monoclinic palladium tin oxide (Pd₂SnO₆) (C2/m, No. 12); r2SCAN+rVV10 shifted to the HSE06 gap; onset of direct absorption at 1 per μm: 3.23 eV; calculated onset above band gap: 0.37 eV; onset of direct absorption at 10 per μm: 3.53 eV; direct absorption at 589 nm: 0.00 per μm; efficiency of an ideal solar cell 0.5 μm thick by direct absorption: 2.2 %
monoclinic C₁₇H₁₉ClN₂O₃ (C2, No. 5); r2SCAN+rVV10 shifted to the HSE06 gap; onset of direct absorption at 1 per μm: 3.92 eV; calculated onset above band gap: 0.08 eV; onset of direct absorption at 10 per μm: 3.92 eV; direct absorption at 589 nm: 0.00 per μm; efficiency of an ideal solar cell 0.5 μm thick by direct absorption: 0.1 %
monoclinic gadolinium rhodium chloride (GdRhCl₆) (C2, No. 5); r2SCAN+rVV10 shifted to the HSE06 gap; onset of direct absorption at 1 per μm: 3.59 eV; calculated onset above band gap: 0.29 eV; onset of direct absorption at 10 per μm: 3.76 eV; direct absorption at 589 nm: 0.00 per μm; efficiency of an ideal solar cell 0.5 μm thick by direct absorption: 0.9 %
rhombohedral lithium silver lead fluoride (LiAgPb₂F₆) (R-3, No. 148); r2SCAN shifted to the HSE06 gap+SOC; onset of direct absorption at 1 per μm: 4.91 eV; calculated onset above band gap: 0.21 eV; onset of direct absorption at 10 per μm: 5.75 eV; direct absorption at 589 nm: 0.00 per μm; efficiency of an ideal solar cell 0.5 μm thick by direct absorption: 0.0 %
rhombohedral radium strontium iodide (RaSrI₄) (R-3m, No. 166); r2SCAN+rVV10 shifted to the HSE06 gap; onset of direct absorption at 1 per μm: 4.95 eV; calculated onset above band gap: 0.63 eV; onset of direct absorption at 10 per μm: 5.25 eV; direct absorption at 589 nm: 0.00 per μm; efficiency of an ideal solar cell 0.5 μm thick by direct absorption: 0.0 %
orthorhombic RbLiBrCl (Cmcm, No. 63); r2SCAN+rVV10 shifted to the HSE06 gap; onset of direct absorption at 1 per μm: 6.08 eV; calculated onset above band gap: 0.10 eV; onset of direct absorption at 10 per μm: 6.94 eV; direct absorption at 589 nm: 0.00 per μm; efficiency of an ideal solar cell 0.5 μm thick by direct absorption: 0.0 %
triclinic C₁₆H₂₀Mo₆N₆NiO₂₂ (P-1, No. 2); r2SCAN+rVV10 shifted to the HSE06 gap; onset of direct absorption at 1 per μm: 3.57 eV; calculated onset above band gap: 0.19 eV; onset of direct absorption at 10 per μm: 4.07 eV; direct absorption at 589 nm: 0.00 per μm; efficiency of an ideal solar cell 0.5 μm thick by direct absorption: 1.1 %
rhombohedral yttrium molybdenum oxide (Y₆MoO₁₂) (R-3, No. 148); r2SCAN shifted to the HSE06 gap; onset of direct absorption at 1 per μm: 3.71 eV; calculated onset above band gap: 0.07 eV; onset of direct absorption at 10 per μm: 4.02 eV; direct absorption at 589 nm: 0.00 per μm; efficiency of an ideal solar cell 0.5 μm thick by direct absorption: 0.5 %